Computed values

| Crystal | Symmetry | System | Functional | Remark | Result |
|---|---|---|---|---|---|
| reduced-density amorphous InGaZnO4 (ρ = 5.53 g cm⁻³) | - | O atom (neighbours Ga at 1.89 Å (which has 4 O), Ga at 1.90 Å (4 O), Ga at 1.97 Å (4 O); 3.83 Å from the defect) at an O vacancy (charge +2; the missing O was bonded to 2 In and 1 Ga; nearest metals In at 2.5 Å, Ga at 3.0 Å, In at 3.0 Å, Zn at 3.1 Å and In at 3.3 Å) | HSE06 ΔSCF on r2SCAN geometries | not checked against measurements; a learned potential made the glass; without the cell's charged background, about 0.2 eV higher per unit of positive charge | EB(O 1s) − ⟨EB(O 1s, defect-free film)⟩ 0.64 eV |
| HF adsorbed on the Al-terminated Al3Ti(110) surface | - | - | rev-vdW-DF2 | - | ΔZPVE on adsorption 0.01 eV; sum of net atomic Bader charges over the adsorbate -0.11 e; work function change upon adsorption at one adsorbate per 1.4 nm² 0.39 eV; upper end of the adsorbate's harmonic vibrational spectrum 3535 cm⁻¹ |
| (La, Al) co-doped Ruddlesden-Popper Sr3Ti2O7 (1 La on Sr sites and 1 Al on Ti sites per 2 formula units) | - | lowest arrangement found, stress-free, space group Pm, the ideal Ruddlesden-Popper cell's axes a ≤ b | DFT (PBEsol) | not checked against measurements; functionals disagree on whether it's polar; the cell is polar, so this may be a frozen ferroelectric's response; includes local shifts around the defects | P_ionic from formal oxidation states 1.1 μC/cm2 |
| interstitial O in amorphous In-Zn oxide (In:Zn = 5:1) | - | at a site where it rests at charge 0 as a peroxide ion, with O bonded to In at 2.16 Å, In at 2.24 Å, and O bonded to In at 2.16 Å, In at 2.28 Å, Fermi level at the conduction band minimum, against ½O2 | HSE06 hybrid DFT | a learned potential made the glass; not checked against measurements, and a related check on crystals missed; one site in one model; includes a lasting rearrangement of the glass | E_f (q = -2) -0.07 eV |
| Ag2 In1 Mg1 | Fm-3m, cubic | - | r2SCAN + Boltzmann transport with electron-phonon scattering | this method missed its lab check; the lattice has imaginary phonons at 295 K in one or more functionals | resistivity due to electron-phonon scattering at 295 K 6.04 uOhm cm; phonon-limited electron mean free path at 295 K, calculated as ρλ divided by the phonon-limited resistivity 20.0 nm |
| rutile TiO2 with 1 Al for Ti and 1 interstitial H in 8 formula units | - | lowest arrangement found, (001) film at -2% biaxial strain, space group P1, the ideal rutile cell's axes a ≤ b | PBEsol on r2SCAN+rVV10 geometries | this method missed its lab check | electronic dielectric constant along a 6.60; ion-clamped dielectric constant along b 6.69; electronic (ion-clamped) permittivity along c 7.49 |
| organosilicate glass (SiCOH) with one methyl group to three Si (modelled as Si30C10O55H30) | - | reaction Si-O + H2O → Si-OH + H-O of one molecule with one Si-O bond, at one 1.6 Å bond picked as typical, with the attacked Si bonded to 4 O, and the leaving O to 2 Si at an angle of 164° to the bond | rev-vdW-DF2 on r2SCAN+rVV10 geometries | barely checked against measurements; the glass is a bond-switching model; probably about 0.2 eV too low, to judge by coupled cluster on molecules; a higher saddle may lie on the way | TS energy (relative to the isolated molecule and bare glass) 1.52 eV; reaction barrier measured from the molecule's most stable state beside the bond 1.84 eV |
| Si0.5Ge0.5(100)-p(2×2) (clean, buckled dimers) | - | one impact of a neutral 25 eV Ar atom, perpendicular impact on a slab at 0 K, lateral offsets of 0.68 Å from Ge lying 4.4 Å below the uppermost host atom and 1.25 Å from Si lying 5.8 Å below it, depth negative above that atom | r2SCAN molecular dynamics | one trajectory, not a mean | ΔPE at 38.1 fs 5.80 eV; ΔPE at 45.3 fs 10.41 eV; ΔPE at 54.7 fs 17.54 eV; ΔPE at 94 fs 10.39 eV; ΔPE at 215.2 fs 13.66 eV; ΔPE at 359.2 fs 10.99 eV |
| Ta-decorated (11-22)[1-100] symmetric tilt grain boundary in hcp Ru | - | on Ru sites, solute coverage 4.23 atoms/nm² | r2SCAN meta-GGA | - | minimum Ta-Ru distance 2.62 Å; Bader charge on the tantalum solute 1.40 e; Δδn (normal expansion, relative to clean GB) 0.08 Å |
| m-HfO2 | - | (C(O)–Sr(Hf)) defect complex, charge +4, at a 3-fold site of O, C1 symmetry, local vibrational mode: the 3rd highest of 4, mostly of atoms other than the defect's C | r2SCAN meta-GGA | - | normalized kinetic energy distribution (KED) weight in the mode for a neighboring O atom 1.29 Å away from the defect's C 0.34; fractional contribution to the mode's kinetic energy from the larger contributor of 2 oxygen atoms 1.28 Å from the defect's carbon 0.33; fractional contribution to the mode's kinetic energy from the smaller contributor of 2 oxygen atoms 1.28 Å from the defect's carbon 0.31 |
| reaction ring-C6* → chain-C6* on Si-terminated C54-TiSi2(111) | - | chain-C6: a chain of bare carbon atoms, ring-C6: a ring of bare carbon atoms | optB88-vdW//rev-vdW-DF2 | the same calculation in rev-vdW-DF2 missed its lab check; the surface itself rearranges | transition-state energy relative to the adsorbed reactant 1.11 eV |
| gaseous PtO(OH) | - | name: hydroxooxoplatinum | B2GP-PLYP-D3(BJ)//ωB97X-D3(BJ) | not checked against measurements | vertical detachment energy of the anion 3.43 eV |
| gas-phase reaction e + Pd(OH) → OH⁺ + Pd + 2e | - | - | CCSD(T)//ωB97X-D3(BJ) | not checked against measurements | thermodynamic threshold (T = 0 K) 15.26 eV |
| tetragonal (P4mm) BaTiO3(001) sandwiched between short-circuited Ag(001) electrodes | - | 17 cation planes thick, ending in BaO, fcc Ag strained to fit the film, abrupt single-domain model | r2SCAN+rVV10 | not checked against measurements; sensitive to the k-mesh | electric displacement at the centre of the film 22.0 μC/cm2 |
| decomposition of chemisorbed or physisorbed CH2CHCCH to surface-bound CH2CHCC and H on Al/Ir-terminated IrAl(110) | - | - | harmonic transition-state theory on r2SCAN+rVV10//rev-vdW-DF2 | the same calculation in rev-vdW-DF2 missed its lab check on barriers | 200 °C forward rate constant, log10(k/s⁻¹) -2.3; 300 °C forward rate constant, log10(k/s⁻¹) 0.7; 400 °C forward rate constant, log10(k/s⁻¹) 2.8; log10 of the backward rate constant in site⁻¹ s⁻¹ at 300 °C and unit coverages 3.5; log10 of the reactive sticking coefficient at 300 °C 0.0 |
| amorphous In-Ga-Zn oxide (In:Ga:Zn = 1:1:4) | - | Zn atom (bonded to 4 O at 1.84 to 2.02 Å), defect-free, quenched sample 3 | r2SCAN meta-GGA | such values missed their lab check; a learned potential made the glass | zinc-67 quadrupolar coupling C_Q 25.2 MHz; quadrupole asymmetry parameter η 0.83 |
| Te1 Zr3 | I-4, tetragonal | r2SCAN-relaxed structure | r2SCAN + Boltzmann transport with a constant mean free path | this method missed its lab check; the bands' parts of the mean Hall coefficient nearly cancel, so unequal scattering could change even its sign | normal Hall coefficient at 295 K (low field along a, negative for n-type conduction) -2.00 ×10⁻¹⁰ m³/C; initial slope dρ_H/dB of the ordinary Hall resistivity at 295 K for B ∥ c (negative if electron-like) 5.38 ×10⁻¹⁰ m³/C; orientation-averaged normal Hall coefficient at 295 K (low field, negative for n-type conduction) 0.462 ×10⁻¹⁰ m³/C |
| hydroxylated cubic bixbyite Y2O3(111) (3.1 bridging OH/nm²) | - | surface Y atom (bonded to 5 O, and to C of the adsorbate; 1.3 Å below the adsorbate-free surface's top heavy atom) beside the adsorbed product of the step OH* + aniline → NHPh* + H2O, coverage 0.52 × 10¹⁴ cm⁻² | r2SCAN+rVV10 | the product may have lower forms | smallest bond length d(Y–O) 2.16 Å; d_max(Y–O) 2.31 Å; d(Y–C_ads) 2.87 Å |
| 3C-SiC | F-43m, cubic | Ba(C), +4 charge state, excluding phonon scattering by free carriers | HSE06 (partly with r2SCAN force constants) + T-matrix and Boltzmann transport | the same calculation in r2SCAN missed its lab check on dopants that give free carriers; the defect's scattering is probably a little low; from a small supercell, whose images affect the defect strongly | lattice thermal conductivity at 300 K for a defect concentration of 1 × 10¹⁷ cm⁻³ 535 W/m-K; phonon thermal conductivity at 300 K and a defect density of 1 × 10¹⁸ cm⁻³ 510 W/m-K; lattice thermal conductivity at 300 K for a defect concentration of 1 × 10¹⁹ cm⁻³ 386 W/m-K; kph (300 K, defect conc. 1e20 cm⁻³) 149 W/m-K |
| wet-etch step in which aqueous NH2OH, reacting through its O, breaks the Sn-O bond of Sn(OH)3-OSn(OH)3 (cluster model for SnO2) | - | 3 additional explicit waters, etchant concentration 1 mol/L, via initial coordination of the entering group to the metal | ωB97M-V/SMD//B3LYP-D4 | this method missed its lab check; includes the metal's uptake of water; the metal may hold too few waters; forms with a further bridge, which can be much lower, were left out | electronic energy of the third intermediate relative to the separated reactants (with the bond whole and a new group other than water on the metal) -131.5 kJ/mol; E_elec(PC) rel. to isolated reactants -140.3 kJ/mol |
| single silver adatom on suspended monolayer HfSe2 (1T polytype) without defects | - | - | r2SCAN+rVV10 | this method missed its lab check | binding strength at the deepest site, measured from the isolated atom (positive if bound) 1.50 eV; relative energy of the deepest site (zero: Ag atom in its bulk) 1.67 eV |
| ZnO (P63mc) with Mg on 2.78% of the Zn sites (1.2×10²¹ cm⁻³) | - | periodic array of neutral dopants, at the undoped r2SCAN lattice, site symmetry 3m | r2SCAN meta-GGA | not checked against measurements | mean Mg nearest-neighbour bond length 1.957 Å; minimum nearest-neighbour distance of Mg 1.955 Å; largest first-shell Mg–neighbor separation 1.963 Å; magnitude of the Mg off-centring from the lattice site 0.01 Å; ⟨dNN⟩ of the replaced atom in the pure host 1.973 Å |
| Ca and Si co-doped wurtzite AlN (8.33% and 8.33% of cation sites, respectively) | - | (0001) film, εxx = εyy = +1%, single SQS cell (Al40Ca4Si4N48) | r2SCAN+rVV10 | not checked against measurements | a-axis length 3.172 Å; c-axis length 5.000 Å |
| HMe-amd adsorbed on Si-terminated IrSi(011) (axes b < a < c) | - | HMe-amd: N,N'-dimethylacetamidine | detailed balance with unit sticking on optB88-vdW//rev-vdW-DF2 | the same calculation in rev-vdW-DF2 missed its lab check on binding energies | log10 k_des (s⁻¹) at 200 °C -4.8; log10 k_des (s⁻¹) at 300 °C -0.9; log10 k_des (s⁻¹) at 400 °C 1.8 |